Calculated properties

Crystal; System; Theory; Remark; Result
H interstitial in low-density amorphous InGaZnO4 (5.53 g/cm³); mean over 3 sites with 1 Ga + 1 Zn around the site, Fermi level at the conduction band minimum, against ½H2; hybrid DFT (HSE06); "a learned potential made the glass; not checked against measurements"; formation energy E_f of the -1 charge state (-1 state restricted to the hydride) 0.88 eV
a-SiO2 surface, OH coverage 4.1 nm⁻²; "etch step (*O)Si(OH)3 + H2O(g) → *OH + Si(OH)4(g) (H2O breaking the last Si-O back bond; once the site has reacted with 1 H2O), at a site where one Si atom starts bonded to O at 1.61, O at 1.62, O at 1.63, O at 1.64 Å, 1.45 nm² cell"; ωB97M-V//r2SCAN+rVV10; "not checked against measurements; one patch of a glass that a learned potential made; one site of one small amorphous model; the surface is metastable, as it has a lower form"; "pre-reaction adsorption energy, negative for a bound state -0.70 eV; net reaction energy including product desorption, relative to the separated reactants 0.84 eV; reaction energy from the separated reactants to the separated products, at the best site found 0.71 eV; final-state energy before desorption, relative to the separated reactants -0.39 eV; energy to desorb the gaseous product 1.22 eV"